Simulation summary

compound & space group & case & measured & method & remark & electron affinity (EA) [eV] \\
\hline
Fr$_2$MoOCl$_5$(100) surface & No. 107 & film 14.5 angstroms in thickness & - & DFT-HSE06 & - & 4.09 \\
ordered MgSe$_{0.5}$Te$_{0.5}$(11$\bar{2}$0) surface & No. 160 & film 6.6 angstroms in thickness & - & DFT-PBEsol & - & 3.36 \\
IrPTe(001) surface & No. 198 & film 6.0 angstroms in thickness & - & HISS & - & 4.34 \\
HgBiAs(11$\bar{2}$0) surface & No. 156 & film 6.1 angstroms in thickness & - & DFT-HSE06 & doubtful: this k-mesh is coarse for a metal & 3.76 \\
K$_2$CdSiTe$_4$ & - & thin (100)-oriented layer, slab thickness of about 13 Å, indexed in the ordered cell, Te atoms nearest the surface replaced with Se & - & DFT-r2SCAN & - & 3.56 \\
Cd2OS & Cm & (010) surface, 3.9 Å film & - & DFT (LDA) & - & 4.40 \\
Sn3Ge2Si & I-4m2 & (100) surface, 6.5 Å film, hydrogen-capped & - & HSEsol & - & 3.25 \\
SnTe & No. 62 & isolated sheet, 3 monolayers & SnTe (Fm-3m): electron affinity = 4.2 eV (8e+20 carriers per cm³, from Al-Al2O3-SnTe junction, tunnelling) & DFT-HSE06 & - & 3.50 \\
Cs$_4$RuO$_4$(100) surface & No. 87 & film 8.5 angstroms in thickness & - & DFT-r2SCAN & not the ground state & 0.91 \\
ordered Sb$_2$Se$_{1.5}$Te$_{1.5}$ & No. 8 & isolated sheet, 1L & - & r2SCAN+rVV10 & doubtful & 4.51 \\
BaCuBi(110) surface & No. 109 & film 8.3 angstroms in thickness & - & DFT (LDA) & - & 2.96 \\
KCN(010) surface & No. 9 & film 8.7 angstroms in thickness & - & DFT-PBEsol & - & 0.92 \\
PbAl2ZrO6 & P-3m1 & (11-20) surface, 6.9 Å film & - & DFT-PBEsol & - & 3.14 \\
ordered PbS$_{0.25}$Se$_{0.25}$Te$_{0.5}$(010) surface & No. 8 & film 11.0 angstroms in thickness & - & vdW-DF3-opt1 & - & 4.21 \\
SnZrO3 & R-3 & sheet, 1 layer & - & rVV10 & - & 2.44 \\
SnGeBi$_2$Se$_5$(010) surface & No. 8 & film 11.6 angstroms in thickness & - & SCAN+rVV10 & - & 3.81 \\